Calculated properties

RPBE//r2SCAN+rVV10 predicts that the reaction Ga(CH3)3(g) → Ga(CH3)2* + CH3* (dissociative adsorption; Ga(CH3)2 goes to the P atom and CH3 to the Ga atom) at two bonded surface atoms (bare Ga and bare P) on adsorbate-free GaAs(110) (slab model with a 1.35 nm² lateral cell) (remark: not checked against measurements) has a ΔE_ads before reaction (negative if bound) of 0.14 eV and a ΔE_rxn from the separated reactants to the product of -0.26 eV.
ωB97M-V//r2SCAN+rVV10 gives the reaction C2H4(g) → C2H4* (addition to dangling bonds; one C atom bonds to the bare site) at a bare C atom on otherwise hydrogen-terminated diamond(110) (neighbouring C atom carrying H, lateral cell area 1.07 nm²) (remark: not checked against measurements) a ΔE_ads before reaction (negative if bound) of -0.25 eV and a ΔE_rxn from the separated reactants to the product of -0.11 eV.
r2SCAN+rVV10 predicts that the ligand transfer O* + GeF4 → O-GeF3* + F*, which hands F to a top Mg atom (originally bonded to 5 O) on clean MgO(100) slab (periodic surface cell, 1.41 nm² in area) (remark: not checked against measurements) has an adsorption energy of the reactant in the initial state, negative when bound of -2.47 eV and a ΔE from the separated reactants to the product of -0.21 eV.
r2SCAN+rVV10 gives the etch step *GaF + HCl(g) → *GaF-Cl + H (on 1 N) (HCl splitting its H-Cl bond) on GaN(10-10) with all outermost Ga and N atoms singly capped by F and H respectively (simulation box with 0.99 nm² in-plane area) (remark: not checked against measurements) an energy of adsorption before reaction (negative = favourable) of -0.48 eV and a reaction energy ΔEr (product relative to isolated reactants) of 0.18 eV.
r2SCAN+rVV10 predicts that the reaction N-H* + HfCl4 → N-HfCl3* + HCl (first ligand exchange) on β-Si3N4(0001) with 6.0 NH2 and 6.0 NH per nm² (1.50 nm² cell) (remark: not checked against measurements) has a ΔE_ads before reaction (negative if bound) of -1.35 eV.
RPBE//r2SCAN+rVV10 predicts that the reaction O-H* + B(NMe2)3 → O-B(NMe2)2* + HNMe2 (first ligand exchange) on α-cristobalite SiO2(101) at a hydroxyl coverage of 4.9 nm⁻² (one OH per silanol Si) (simulation box cross-sectional area: 1.63 nm2) (remark: not checked against measurements) has a pre-reaction adsorption energy (negative = energetically favorable) of 0.37 eV, a ΔE from infinitely separated reactants to infinitely separated products of -0.08 eV, an overall reaction energy at the most favourable site found (isolated reactants → isolated products) of -0.09 eV, an energy of the adsorbed products relative to the separated reactants, prior to desorption of 0.79 eV and a desorption energy E_des of the gaseous product of -0.87 eV.
r2SCAN+rVV10 gives the reaction Ni(CO)4 → Ni(CO)3* + CO* (dissociative adsorption) on pristine Cu(111) surface (slab model with a 0.88 nm² lateral cell) (remark: not checked against measurements) a ΔE_ads before reaction (negative if bound) of -1.20 eV, a ΔE_rxn from the separated reactants to the product of -1.36 eV and an E_rxn at the most stable site found (product vs. separated reactants) of -1.73 eV.
HSE06-D3(BJ)//r2SCAN+rVV10 gives the etch step *InCl2 + HCl(g) → *InCl2-Cl + H (on 1 O) (HCl splitting its H-Cl bond; once the site has reacted with 2 HCl) on pristine bixbyite In2O3(111) (simulation box with 1.78 nm² in-plane area) (remark: not checked against measurements; the reference surface relaxed to a lower form) an energy of adsorption before reaction (negative = favourable) of -0.60 eV.
HSE06-D3(BJ)//r2SCAN+rVV10 gives the reaction SiHCl3(g) → SiCl3* + H* (dissociative adsorption; SiCl3 goes to the Ge rest atom and H to the Ge adatom) at an adatom and the nearest rest atom (bare Ge and bare Ge) on clean Ge(111)-2×2 with adatoms (1.66 nm² cell) (remark: not checked against measurements) a ΔE_ads before reaction (negative if bound) of -0.60 eV, a ΔE_rxn from the separated reactants to the product of -0.57 eV and an E_rxn at the most stable site found (product vs. separated reactants) of -1.17 eV.
HSE06-D3(BJ)//r2SCAN+rVV10 gives the ligand transfer F* + Al(C2H5)3 → C2H5* + AlF(C2H5)2, which hands C2H5 to a top Al atom (originally bonded to 4 F and 2 O) on amorphous AlOF (1.39 nm² cell) (remark: not checked against measurements; one site of one small amorphous model; the starting site has a lower form) an adsorption energy of the reactant in the initial state, negative when bound of -1.41 eV, a ΔEr from isolated reactants to desorbed products of 0.12 eV, a ΔE_rxn (separated reactants → adsorbed products, before desorption) of -1.42 eV and a desorption energy (E_des) of the gas-phase product of 1.53 eV.
ωB97M-V//r2SCAN+rVV10 gives the ligand transfer F* + Ga(NMe2)3 → NMe2* + GaF(NMe2)2, which hands NMe2 to a top Al atom (originally bonded to 3 O and 3 F) on F-terminated α-Al2O3(0001) (15.3 F/nm²) (periodic surface cell, 1.37 nm² in area) (remark: not checked against measurements) an adsorption energy of the reactant in the initial state, negative when bound of -0.72 eV and a net reaction energy including product desorption, relative to the separated reactants, for the lowest-energy surface form found of 1.17 eV.
rev-vdW-DF2//r2SCAN+rVV10 predicts that the reaction Si2Cl6(g) → Si2Cl5* + Cl* (dissociative adsorption; Si2Cl5 goes to the Si rest atom and Cl to the Si adatom) at an adatom and the nearest rest atom (bare Si and bare Si) on clean Si(111)-2×2 with adatoms (1.54 nm² cell) (remark: not checked against measurements) has a ΔE_ads before reaction (negative if bound) of -0.52 eV and a ΔE_rxn from the separated reactants to the product of -2.31 eV.
rev-vdW-DF2//r2SCAN+rVV10 gives the reaction O-H* + Sn(hmds)2 → O-Sn(hmds)* + SiMe3(NHSiMe3) (first ligand exchange; hmds = bis(trimethylsilyl)amido) on hydroxylated rutile SnO2(110) with 4.7 on-top OH and 4.7 bridging OH per square nanometre (slab model with a 1.29 nm² lateral cell) (remark: not checked against measurements; sensitive to the slab's thickness) a ΔE_ads before reaction (negative if bound) of -1.13 eV and a reaction energy from separated reactants to separated products, best site found of -1.47 eV.
rev-vdW-DF2//r2SCAN+rVV10 predicts that the reaction Al(CH3)3(g) + H* → Al(CH3)2* + CH4(g) (exchange with a surface group; the two bonds swap partners) at a surface Si atom on H:3C-SiC(001) (2×1 reconstruction) (slab model with a 1.52 nm² lateral cell) (remark: not checked against measurements) has a ΔE_ads before reaction (negative if bound) of -0.45 eV, a reaction energy after desorption of the gaseous product, relative to the separated reactants of -0.57 eV, a ΔE_rxn from the separated reactants to the adsorbed products, prior to desorption of -0.72 eV and an E_des of the gaseous product of 0.16 eV.
r2SCAN+rVV10 gives the etch step (*Ge)(*Si)(*SiH)GeH + HF(g) → (*Si)(*SiH)GeHF + *GeH (HF breaking the Ge-Ge back bond) on Si0.5Ge0.5(100)-(2×1), with one H on each dimer atom (at the Ge that starts bonded to H at 1.54, Si at 2.40, Si at 2.46 and Ge at 2.44 Å, whose 2.44 Å bond breaks, 1.22 nm² cell) (remark: not checked against measurements; one random arrangement of the alloy) an energy of adsorption before reaction (negative = favourable) of -0.23 eV and a reaction energy ΔEr (product relative to isolated reactants) of 0.46 eV.
ωB97M-V//r2SCAN+rVV10 gives the etch step CH3F(g) → CH3 (on 1 O) + F (on 1 Hf), with the surface's O-Hf formed, and Hf-O parted (CH3F breaking its C-F bond) on bare amorphous HfO2 surface (periodic surface cell, 1.19 nm² in area) (remark: not checked against measurements; one patch of a glass that a learned potential made) an adsorption energy of the reactant in the initial state, negative when bound of -1.08 eV and a ΔE from the separated reactants to the product of -1.96 eV.